| Compound | System | Functional | Remark | Ti 2p3/2 core-level shift with respect to the substrate line [eV] |
|---|---|---|---|---|
| bare (100) face of TiN | surface Ti atom (bonded to 5 N, and to I of the adsorbate; level with the adsorbate-free surface's top heavy atom) beside reacted HI (split into I (on Ti) and H (on Ti)), adsorption density 0.86 nm⁻² | PBEsol ΔSCF on r2SCAN+rVV10 geometries | its lab check passed, but had no case like this; other products may be lower | 0.27 |
| hydroxylated (001) surface of anatase TiO2 with 4.7 terminal OH groups per nm² | surface Ti atom (bonded to 6 O; 1.5 Å below the adsorbate-free surface's top heavy atom) beside the adsorbed product of the step O-H* + Ti(OMe)4 → O-Ti(OMe)3* + MeOH, adsorption density 0.78 nm⁻² | HSE06 ΔSCF on r2SCAN+rVV10 geometries | its lab check passed, but had no case like this; the real surface's full reconstruction is left out; the product may have lower forms; less sure, as electrons probably drifted into a level that the hole pulls down; less sure for a transition metal in a compound | 0.01 |